Slip by 1/6[11-2] on the (111) plane in BAs (space group F-43m, cubic) (glide-set slip) was studied in PBEsol on r2SCAN geometries (remark: not checked against measurements), where its unstable stacking-fault energy, relaxed only along the normal equals 2378 mJ/m² and its generalized stacking fault energy (GSFE) at the end of the slip path, relaxed only normal to the fault plane equals 30.2 mJ/m².
Slip by 1/3[11-20] on (0001) in ZrB2 (space group P6/mmm) (between atomic planes 1.78 Å apart) was studied in RPBE on r2SCAN geometries (remark: not checked against measurements), where its unstable stacking-fault energy, relaxed only along the normal equals 3239 mJ/m².
Slip by 1/3[-12-10] on the (10-10) plane in zinc oxide ZnO (space group P6_3mc, hexagonal) (interplanar spacing 1.87 Å at the slip plane, free-hole concentration 2×10²⁰ cm⁻³) was studied in PBEsol on r2SCAN geometries (remark: not checked against measurements), where its unstable stacking-fault energy, relaxed only along the normal equals 1096 mJ/m².
Within r²SCAN, [100](001) slip in rhodium silicide RhSi (space group P2_13, cubic) (glide plane in the 1.43 Å interlayer gap) (remark: not checked against measurements) is found to have an unstable stacking-fault energy, relaxed only along the normal of 1724 mJ/m², a position of the unstable stacking fault as a fraction of the slip vector (normal relaxation only) of 0.31 and an ideal shear strength (atoms relaxed only normal to the slip plane) of 21.12 GPa.
Slip by 1/6[11-2] on the (111) plane in Ru (space group Fm-3m, cubic) (next to a pre-existing ISF, as in twin formation) was studied in PBEsol on r2SCAN geometries (remark: not checked against measurements), where its unstable stacking fault energy (also relaxed sideways, relative to the perfect crystal) equals 241 mJ/m².
Slip by 1/3[1-100] on the (0001) plane in Zr (space group P6_3/mmc, hexagonal) (3% tensile strain normal to the plane, including the work done against the constant normal stress) was studied in LDA on r2SCAN geometries (remark: not checked against measurements), where its unstable stacking-fault energy, relaxed only along the normal equals 216 mJ/m² and its generalized stacking fault energy (GSFE) at the end of the slip path, relaxed only normal to the fault plane equals 190 mJ/m².
Within PBEsol on r2SCAN geometries, slip by 1/2[1-10] on the (110) plane in Pb (space group Fm-3m, cubic) (remark: not checked against measurements) is found to have an unstable stacking-fault energy, relaxed only along the normal of 181 mJ/m².
Slip by 1/2[1-10] on the (111) plane in intermetallic Cu3Pt (space group Pm-3m, cubic) (glide plane in the 2.13 Å interlayer gap) was studied in r²SCAN (remark: not checked against measurements), where its unstable stacking-fault energy, relaxed only along the normal equals 616 mJ/m², its position of the unstable stacking fault as a fraction of the slip vector (normal relaxation only) equals 0.5, its ideal shear strength (atoms relaxed only normal to the slip plane) equals 7.54 GPa and its generalized stacking fault energy (GSFE) at the end of the slip path, relaxed only normal to the fault plane equals 80.5 mJ/m².
Within r²SCAN, slip by 1/2[1-10] on (111) in C (space group Fd-3m) (in the shuffle set, under 2% compressive biaxial strain in the plane) (remark: not checked against measurements) is found to have an unstable stacking-fault energy, relaxed only along the normal of 9384 mJ/m², a position of the unstable stacking fault as a fraction of the slip vector (normal relaxation only) of 0.5 and an ideal shear strength (atoms relaxed only normal to the slip plane) of 139.42 GPa.
Within LDA on r2SCAN geometries, slip by 1/3[-1-123] on the (11-22) plane in Cd (space group P6_3/mmc, hexagonal) (remark: not checked against measurements) is found to have an unstable stacking fault energy γ_usf with in-plane relaxation also allowed of 372 mJ/m².
Slip by 1/6[11-2] on the (111) plane in aluminum arsenide AlAs (space group F-43m, cubic) (twinning GSFE path, glide set, starting from a crystal with an intrinsic stacking fault on the adjacent plane) was studied in LDA on r2SCAN geometries (remark: not checked against measurements), where its unstable SFE with respect to the perfect crystal, out-of-plane relaxation only equals 1347 mJ/m² and its γ at the end point of the slip curve, zero at the perfect crystal, atoms relaxed only perpendicular to the slip plane equals 15.2 mJ/m².
Within HSE06 on r2SCAN geometries, slip by 1/2[1-10] on (111) in SiC (space group F-43m) (in the glide set) (remark: not checked against measurements; the cell has little or no gap) is found to have an unstable stacking fault energy γ_usf with in-plane relaxation also allowed of 3144 mJ/m².